Simulation summary

* theta-alumina, nitrogen on the oxygen site paired with fluorine on the oxygen site, charge +1, spin 1/2, on the O site with 3 Al at a mean 1.83 Å and the O site with 3 Al at a mean 1.79 Å, about C1 symmetry, nucleus: O with 3 Al at 1.76 to 1.89 Å, 2.72 Å from the atom with the most spin: DD-PBE0 on HSE06 geometries isotropic hyperfine parameter a for ¹⁷O -2.52 MHz, electron–nuclear dipolar coupling constant T for ¹⁷O (A∥ = A<sub>iso</sub> + 2T) -2.58 MHz, oxygen-17 quadrupole coupling constant (QCC) 3.34 MHz, Voronoi atomic spin population ρ 0.012 electrons
* rutile GeO2 in P42/mnm, Fe on Ge's site, charge 0, spin 1, about D2h symmetry, nucleus: O with 3 Ge at 1.87 to 1.93 Å, 4.31 Å from the atom with the most spin, mean of 2 alike: HSE06 isotropic hyperfine parameter a for ¹⁷O 0.22 MHz, electron–nuclear dipolar coupling constant T for ¹⁷O (A∥ = A<sub>iso</sub> + 2T) 0.39 MHz, oxygen-17 quadrupole coupling constant (QCC) 8.22 MHz, asymmetry of the EFG tensor 0.12, Voronoi atomic spin population ρ -0.004 electrons, spin-up minus spin-down p occupation in the atom's PAW sphere -0.004 electrons
* baddeleyite-type hafnium oxide, titanium on the hafnium site paired with tin on the hafnium site, charge +1, spin 1/2, about C1 symmetry, nucleus: O with 1 Ti at 2.06 Å, 1 Hf at 2.23 Å and 1 Sn at 2.27 Å, with the most spin: PBEsol on HSE06 geometries isotropic hyperfine parameter a for ¹⁷O -19.2 MHz, electron–nuclear dipolar coupling constant T for ¹⁷O (A∥ = A<sub>iso</sub> + 2T) -73.4 MHz, oxygen-17 quadrupole coupling constant (QCC) -6.56 MHz, Voronoi atomic spin population ρ 0.508 electrons
* rutile titanium dioxide in #136, vanadium on the titanium site, charge 0, spin 1/2, about C2v symmetry, nucleus: O with 2 Ti at 1.89 Å and 1 V at 2.16 Å, 2.16 Å from the atom with the most spin: PBEsol on HSE06 geometries (remark: its structure isn't quite that of the measured centre) isotropic hyperfine parameter a for ¹⁷O 0.54 MHz, electron–nuclear dipolar coupling constant T for ¹⁷O (A∥ = A<sub>iso</sub> + 2T) -0.33 MHz, oxygen-17 quadrupole coupling constant (QCC) -1.69 MHz, Voronoi atomic spin population ρ -0.003 electrons
* HfZrO4 in Pc, Al on Hf's site next to Ta on Hf's site, polar orthorhombic phase, Hf and Zr in alternate (001) planes, charge -1, spin 1/2, about C1 symmetry, nucleus: O with 1 Ta at 2.04 Å, 1 Zr at 2.12 Å and 1 Hf at 2.16 Å, 2.04 Å from the atom with the most spin: PBEsol on HSE06 geometries isotropic hyperfine parameter a for ¹⁷O 4.28 MHz, electron–nuclear dipolar coupling constant T for ¹⁷O (A∥ = A<sub>iso</sub> + 2T) -2.67 MHz, oxygen-17 quadrupole coupling constant (QCC) 2.17 MHz, Voronoi atomic spin population ρ 0.038 electrons
* hafnium silicate in #141, scandium on the hafnium site, charge +1, spin 1, about C1 symmetry, nucleus: O with 1 Si at 1.67 Å, 1 Hf at 2.15 Å and 1 Sc at 2.77 Å, 2.87 Å from the atom with the most spin: DD-PBE0 on HSE06 geometries (remark: a lower, rearranged state exists) isotropic hyperfine parameter a for ¹⁷O -26.4 MHz, electron–nuclear dipolar coupling constant T for ¹⁷O (A∥ = A<sub>iso</sub> + 2T) -52.1 MHz, oxygen-17 quadrupole coupling constant (QCC) -11.4 MHz, Voronoi atomic spin population ρ 0.666 electrons
* monoclinic zirconia in #14, fluorine on the oxygen site paired with carbon on the oxygen site, charge 0, spin 1/2, on the O site with 4 Zr at a mean 2.21 Å and the O site with 3 Zr at a mean 2.09 Å, about C1 symmetry, nucleus: O with 4 Zr at 2.15 to 2.30 Å, 2.59 Å from the atom with the most spin: r2SCAN on HSE06 geometries (remark: this charge is never the stable one; in a test radical the isotropic part was over 25% off the all-electron value) isotropic hyperfine parameter a for ¹⁷O -25.7 MHz, electron–nuclear dipolar coupling constant T for ¹⁷O (A∥ = A<sub>iso</sub> + 2T) -9.84 MHz
* c-indium oxide, magnesium on the indium site paired with magnesium on the indium site, charge -1, spin 1/2, on the In site with 6 O at a mean 2.18 Å and the In site with 6 O at a mean 2.19 Å, about C1 symmetry, nucleus: O with 3 In at 2.14 to 2.20 Å and 1 Mg at 2.18 Å, 2.8 Å from the atom with the most spin: r2SCAN on HSE06 geometries (remark: this charge is never the stable one; in a test radical the isotropic part was over 25% off the all-electron value) isotropic hyperfine parameter a for ¹⁷O -5.24 MHz, electron–nuclear dipolar coupling constant T for ¹⁷O (A∥ = A<sub>iso</sub> + 2T) -7.80 MHz
* β-gallium oxide, potassium on the gallium site, charge +2, spin 2, on the Ga site with 4 O at a mean 1.84 Å, about C1 symmetry, nucleus: O with 2 Ga at 1.97 to 1.99 Å and 1 K at 2.23 Å, with the most spin: HSE06 (remark: a lower, rearranged state exists; the ground state is unsure) isotropic hyperfine parameter a for ¹⁷O -12.4 MHz, electron–nuclear dipolar coupling constant T for ¹⁷O (A∥ = A<sub>iso</sub> + 2T) -32.7 MHz, oxygen-17 quadrupole coupling constant (QCC) -13.7 MHz, asymmetry of the EFG tensor 0.31, Voronoi atomic spin population ρ 0.857 electrons, integrated s spin density inside the atomic PAW sphere 0.012 electrons
* alpha-quartz silica in #154, lead on the silicon site, charge -1, spin 1/2, about C1 symmetry, nucleus: O with 1 Si at 1.57 Å and 1 Pb at 2.11 Å, 2.11 Å from the atom with the most spin: PBEsol on HSE06 geometries isotropic hyperfine parameter a for ¹⁷O -62.3 MHz, electron–nuclear dipolar coupling constant T for ¹⁷O (A∥ = A<sub>iso</sub> + 2T) -10.0 MHz, oxygen-17 quadrupole coupling constant (QCC) -4.41 MHz, Voronoi atomic spin population ρ 0.066 electrons
* tetragonal strontium titanate in #140, molybdenum on the titanium site, charge +1, spin 1/2, about C1 symmetry, nucleus: O with 1 Ti at 1.93 Å, 1 Mo at 2.00 Å and 2 Sr at 2.70 to 2.76 Å, 2.0 Å from the atom with the most spin: DD-PBE0 on HSE06 geometries (remark: some of the distortion may be the host's own) isotropic hyperfine parameter a for ¹⁷O 1.21 MHz, electron–nuclear dipolar coupling constant T for ¹⁷O (A∥ = A<sub>iso</sub> + 2T) -5.50 MHz, oxygen-17 quadrupole coupling constant (QCC) -1.78 MHz, Voronoi atomic spin population ρ 0.043 electrons